First-principles data

rhombohedral TlLuS2 (R-3m) / an optimally tuned hybrid (PBE-based, with a spin-orbit correction) / calculated energy difference ΔEg between the smallest direct and fundamental band gaps using the optimally tuned (OT) hybrid: 1.54 eV
cubic Cs2HfF6 (Fm-3m) / an optimally tuned hybrid (PBE-based, with a spin-orbit correction) / calculated energy difference ΔEg between the smallest direct and fundamental band gaps using the optimally tuned (OT) hybrid: 0.05 eV
beryl (Be3Al2Si6O18) / an optimally tuned hybrid (PBE-based) / calculated energy difference ΔEg between the smallest direct and fundamental band gaps using the optimally tuned (OT) hybrid: 0.09 eV / tuned short-range Fock exchange fraction α: 37.0 % / spread of the Wannier function used for tuning: 0.93 Å²
hexagonal LiSrAs (P-62m) / an optimally tuned hybrid (PBE-based, with a spin-orbit correction) / calculated energy difference ΔEg between the smallest direct and fundamental band gaps using the optimally tuned (OT) hybrid: 0.00 eV
spinel MgIn2Se4 / an optimally tuned hybrid (PBE-based, with a spin-orbit correction) / calculated energy difference ΔEg between the smallest direct and fundamental band gaps using the optimally tuned (OT) hybrid: 0.00 eV
tetragonal LuOCl (P4/nmm) / an optimally tuned hybrid (PBE-based, with a spin-orbit correction) / calculated energy difference ΔEg between the smallest direct and fundamental band gaps using the optimally tuned (OT) hybrid: 0.00 eV
orthorhombic K2PbO3 (Cmc21) / an optimally tuned hybrid (PBE-based, with a spin-orbit correction) / calculated energy difference ΔEg between the smallest direct and fundamental band gaps using the optimally tuned (OT) hybrid: 0.01 eV
orthorhombic Na2GeN2 (Ibam) / an optimally tuned hybrid (PBE-based, with a spin-orbit correction) / calculated energy difference ΔEg between the smallest direct and fundamental band gaps using the optimally tuned (OT) hybrid: 0.30 eV